Calculated properties

We ran rSCAN on theta-CuGa₂ and found that its N(E) within ~0.2 eV of EF is 0.230 states/eV per atom and its mean Fermi speed is 11.90 10⁵ m/s.
When a (010) slab of Mn₂PAs (space group Pmc2₁, #26) (17.7 Å slab) is calculated with PBEsol, the N(E) within ~0.2 eV of EF is 0.585 states/eV per atom, the spin polarization around the Fermi energy is -18.47 % and the maximum local spin moment is 2.799 Bohr magnetons.
When the (001) surface of Sn4Ge3 (space group C2/m) (6.2 Å film) is calculated with PBE (remark: doubtful), the N(E) within ~0.2 eV of EF is 0.353 states/eV per atom.
We ran r²SCAN on a (111)-cut slab of elemental chromium (roughly 11 Å in thickness, outermost Cr sites occupied by Co) (remark: doubtful) and found that its N(E) within ~0.2 eV of EF is 0.608 states/eV per atom, its spin polarization around the Fermi energy is -4.80 % and its maximum local spin moment is 2.309 Bohr magnetons.
When the (110) surface of PdNiSi2 (space group Pmm2) (11.4 Å film) is calculated with LDA, the N(E) within ~0.2 eV of EF is 0.244 states/eV per atom.
We ran LDA on Pt₂GeSi (space group Pmn2₁, #31) and found that its N(E) within ~0.2 eV of EF is 0.229 states/eV per atom.
When a (100) slab of WMoSi₄ (space group C2/m, #12) (15.6 Å slab) is calculated with PBEsol, the N(E) within ~0.2 eV of EF is 0.301 states/eV per atom.
When a (001) slab of Ni₃Bi₄ (space group C2/m, #12) (5.4 Å slab) is calculated with r2SCAN+rVV10, the N(E) within ~0.2 eV of EF is 0.506 states/eV per atom.
When a (001)-cut slab of TiGeSi (~9 Å thick, indexed on the ordered crystal's axes) is calculated with PBE, the N(E) within ~0.2 eV of EF is 0.802 states/eV per atom.
We ran PBEsol on a (010) slab of CuAuTe (space group Cmcm, #63) (4.4 Å slab) and found that its N(E) within ~0.2 eV of EF is 0.326 states/eV per atom.
We ran PBE on the (110) surface of RuNiAl2 (space group P4/mmm) (4.2 Å film) and found that its N(E) within ~0.2 eV of EF is 0.748 states/eV per atom.
When a (110) slab of vanadium metal (space group Im-3m, #229) (4.2 Å slab) is calculated with PBEsol, the N(E) within ~0.2 eV of EF is 1.729 states/eV per atom.
We ran LDA on the (010) surface of PtGe2 (space group Pnnm) (12.4 Å film) and found that its N(E) within ~0.2 eV of EF is 0.442 states/eV per atom.
We ran PBEsol on the (001) surface of Fe (space group Fm-3m) (13.6 Å film) (remark: doubtful) and found that its N(E) within ~0.2 eV of EF is 1.873 states/eV per atom.
We ran PBE on a (11-20) slab of MoSiC₂ (space group R3m, #160) (4.7 Å slab) and found that its N(E) within ~0.2 eV of EF is 0.476 states/eV per atom.
When a (10-10) slab of CrTaC₂ (space group R-3m, #166) (4.4 Å slab) is calculated with PBEsol, the N(E) within ~0.2 eV of EF is 0.477 states/eV per atom, the spin polarization around the Fermi energy is 16.10 % and the maximum local spin moment is 1.254 Bohr magnetons.